Calculated properties

At the r2SCAN+D3(BJ) level, As substituting for S (next to 3 Zr) in ZrSnS2Se2 [P3m1] (1 in 8) shows a substitutional energy of 2.76 eV.
According to DFT-PBEsol, Sr substituting for Ca in CaYSc2Se4 [P2/m] (1 in 4) has a substitutional energy of 0.19 eV.
At the DFT-PBEsol level, a carbon substitutional on nitrogen (C_N) (site 3 of 3) in Ga4Al2N5P [R3] (substituted fraction x = 1/10) shows a substitutional energy of 3.26 eV.
At the MACE-MPA-0 (machine-learned potential) level, a phosphorus substitutional on oxygen (P_O) in Ca6Mg2O [Fm-3m] (substituted fraction x = 1/4) shows a substitutional energy of 3.26 eV.
At the HSE06+D3(BJ) level, Ge substituting for O (site 5 of 5) in β-V2O5 [P21/m] (1 in 20) (remark: doubtful: it includes the strain energy of another functional's geometry) shows a substitutional energy of 1.92 eV.
According to DFT-r2SCAN, N substituting for Se in stannite Cu2CdGeSe4 [I-42m] (1 in 16) has a substitutional energy of 2.11 eV.
According to DFT-HSE06, a chlorine substitutional on boron (Cl_B) (site 1 of 5) in magnesium heptaboride [C2/m] (substituted fraction x = 1/56) (remark: doubtful: it includes the strain energy of another functional's geometry) has a substitutional energy of 8.02 eV.
At the DFT-HSE06 level, a gallium substitutional on silicon (Ga_Si) in Y3FeAl3Si2 [P-62m] (substituted fraction x = 1/6) shows a substitutional energy of 0.61 eV.
According to DFT-PBEsol, a mercury substitutional on aluminum (Hg_Al) in Au5Ag5Al2 [C2/m] (substituted fraction x = 1/6) has a substitutional energy of 0.81 eV.
According to rev-vdW-DF2, a selenium substitutional on phosphorus (Se_P) (site 2 of 2) in Ga4NP2As [Cm] (substituted fraction x = 1/8) (remark: doubtful: it includes the strain energy of another functional's geometry) has a substitutional energy of 0.10 eV.
According to DFT-HSE06, an antimony substitutional on sulfur (Sb_S) (site 2 of 2) in Sc3InS6 [R3] (substituted fraction x = 1/24) has a substitutional energy of 3.30 eV.
At the OFR2 level, a fluorine substitutional on nitrogen (F_N) (next to 2 Nb, 1 Ti and 3 W) in TiNbW2N4 [Amm2] (substituted fraction x = 1/12) (remark: doubtful: it includes the strain energy of another functional's geometry) shows a substitutional energy of 2.32 eV.
According to DFT-PBEsol, a silver substitutional on palladium (Ag_Pd) (site 1 of 5) in MgVPd14 [P4/mmm] (substituted fraction x = 1/28) has a substitutional energy of 0.09 eV.
According to PET-MAD-S 1.6 (machine-learned potential), Pb substituting for Ga in Zr6FeGa2 [P-62m] (1 in 6) has a substitutional energy of 0.43 eV.
At the PET-OMAD-S (machine-learned potential) level, a lead substitutional on hafnium (Pb_Hf) in dihafnium silicide [I4/mcm] (substituted fraction x = 1/16) shows a substitutional energy of 1.97 eV.
According to r2SCAN-L, a gold substitutional on magnesium (Au_Mg) in Mg2Cu3P [P63/mmc] (substituted fraction x = 1/12) (remark: doubtful: it includes the strain energy of another functional's geometry) has a substitutional energy of 0.10 eV.